Computed values

r²SCAN predicts that CsCl-type LaIn [Pm-3m] (spin-orbit: if heavy) has an Allen-Dynes logarithmic average frequency ω_ln (r2SCAN, any SOC correction included) of 6.1 meV and a λ_ep⟨(ħω)²⟩ in r²SCAN, including any correction for spin–orbit coupling of 21 meV². r²SCAN gives Ti5ON4 [I4/m] (spin-orbit: if heavy) an Allen-Dynes logarithmic average frequency ω_ln (r2SCAN, any SOC correction included) of 30.9 meV, a r2SCAN London penetration depth λ_L in the clean limit, including any SOC correction of 45 nm, a coherence length ξ of the defect-free superconductor from r2SCAN, with any correction for spin-orbit interaction of 43 nm, a superconducting gap variation across the Fermi surface (r2SCAN, SOC-corrected where applicable) of 67 %, a λ_ep⟨(ħω)²⟩ in r²SCAN, including any correction for spin–orbit coupling of 1043 meV² and a clean-limit depairing current density of 117 MA/cm². Eliashberg theory (on r2SCAN's linear response, with PBEsol's spin-orbit correction) gives the copper telluride CuTe [P4/nmm] (spin-orbit: if heavy) an Allen-Dynes logarithmic average frequency ω_ln (r2SCAN, any SOC correction included) of 7.3 meV, a r2SCAN London penetration depth λ_L in the clean limit, including any SOC correction of 57 nm, a coherence length ξ of the defect-free superconductor from r2SCAN, with any correction for spin-orbit interaction of 2837 nm and a λ_ep⟨(ħω)²⟩ in r²SCAN, including any correction for spin–orbit coupling of 51 meV². r²SCAN gives the zirconium titanium nitride ZrTi3N4 [Cmmm] (spin-orbit: if heavy) an Allen-Dynes logarithmic average frequency ω_ln (r2SCAN, any SOC correction included) of 29.8 meV, a r2SCAN London penetration depth λ_L in the clean limit, including any SOC correction of 37 nm, a coherence length ξ of the defect-free superconductor from r2SCAN, with any correction for spin-orbit interaction of 39 nm, a superconducting gap variation across the Fermi surface (r2SCAN, SOC-corrected where applicable) of 35 % and a λ_ep⟨(ħω)²⟩ in r²SCAN, including any correction for spin–orbit coupling of 1196 meV². r²SCAN gives GaAl3 [R-3m] (spin-orbit: if heavy) an Allen-Dynes logarithmic average frequency ω_ln (r2SCAN, any SOC correction included) of 18.6 meV, a r2SCAN London penetration depth λ_L in the clean limit, including any SOC correction of 21 nm, a coherence length ξ of the defect-free superconductor from r2SCAN, with any correction for spin-orbit interaction of 688 nm, a superconducting gap variation across the Fermi surface (r2SCAN, SOC-corrected where applicable) of 39 % and a λ_ep⟨(ħω)²⟩ in r²SCAN, including any correction for spin–orbit coupling of 318 meV². r²SCAN gives intermetallic KBaCu [P-3m1] (spin-orbit: if heavy) an Allen-Dynes logarithmic average frequency ω_ln (r2SCAN, any SOC correction included) of 7.4 meV and a λ_ep⟨(ħω)²⟩ of 18 meV². r²SCAN gives the barium titanium niobium nitride BaTiNb2N4 [P4/nmm] (spin-orbit: if heavy) an Allen-Dynes logarithmic average frequency ω_ln (r2SCAN, any SOC correction included) of 21.1 meV, a r2SCAN London penetration depth λ_L in the clean limit, including any SOC correction of 60 nm, a coherence length ξ of the defect-free superconductor from r2SCAN, with any correction for spin-orbit interaction of 132 nm, a superconducting gap variation across the Fermi surface (r2SCAN, SOC-corrected where applicable) of 98 %, a λ_ep⟨(ħω)²⟩ in r²SCAN, including any correction for spin–orbit coupling of 709 meV² and a clean-limit depairing current density of 21 MA/cm². r²SCAN predicts that fluorite-type NbH2 (spin-orbit: if heavy) has an Allen-Dynes logarithmic average frequency ω_ln (r2SCAN, any SOC correction included) of 22.3 meV, a r2SCAN London penetration depth λ_L in the clean limit, including any SOC correction of 39 nm, a coherence length ξ of the defect-free superconductor from r2SCAN, with any correction for spin-orbit interaction of 549 nm, a superconducting gap variation across the Fermi surface (r2SCAN, SOC-corrected where applicable) of 25 % and a λ_ep⟨(ħω)²⟩ in r²SCAN, including any correction for spin–orbit coupling of 1096 meV².